r²SCAN predicts that the (120) surface of WMoCo2B2 (Pmn21) (remark: on (120), next to Co, Mo and W) has an activation barrier Ea for dissociative adsorption of N2(g) calculated with the r2SCAN functional of 0.24 eV. r²SCAN gives orthorhombic WNi6Sn (Pmmn) a total magnetic moment per atom of 0.00 μB/atom. the study of adsorption in HSE06 (starting from r²SCAN+rVV10's structures) gives the (110) surface of trirutile Ta2VO6 (slab: large) an adsorption energy E_ads of H at the HSE06 level of -0.09 eV. HSE predicts that tetragonal strontium lanthanum aluminate (I4mm) has a calculated bandgap of 4.56 eV. r²SCANh gives orthorhombic Lu3TaO7 (C222_1) (ISPIN = 1) a mean atomic volume of 12.7 Å³/atom. G0W0 with spin-orbit coupling predicts that cubic BaCaAlTaO6 (F-43m) has a calculated bandgap of 5.74 eV. r²SCAN+rVV10 predicts that monoclinic CsScHf3N5 (P2/m) has a total magnetic moment per atom of 0.00 μB/atom. r²SCAN predicts that tetragonal aluminum nitride (P4_2/mnm) has a calculated bandgap of 4.48 eV. Experimentally, AlN (hexagonal, P63mc) has a band gap of 6.3 eV. HSE gives monoclinic K2ZnZrSeS3 (Cm) a calculated bandgap of 1.97 eV. r²SCAN predicts that orthorhombic Ni2PtIrO8 (Cmmm) has a ρ of 8.60 g/cc, an E_coh of 4.58 eV atom⁻¹ and a total DOS at the Fermi energy of 0.242 per eV per atom. r²SCAN+rVV10 predicts that orthorhombic NaTiW5Si12N24 (Pmm2) has a modulus of elasticity in shear of 57 GPa and a modulus of elasticity of 146 GPa. DFT-LDA predicts that tetragonal GaSnSbO6 (P4_2nm) (elements: metals) has a minimum anti-site pair energy of 0.24 eV.